DFT results

| compound | space group | method | remark | net magnetic moment [μB per atom] |
|---|---|---|---|---|
| CaSm2SnC | P4/mmm | r2SCAN meta-GGA | 4f moments left out | 0.00 |
| tetragonal P₄ThY₃ | I4/mmm, No. 139 | r2SCAN meta-GGA | - | 0.00 |
| cubic CaPb₃ | Pm3̄m, No. 221 | r2SCAN+rVV10 | - | 0.00 |
| BaMo2P2 | I4/mmm | GGA-PBE | - | 0.00 |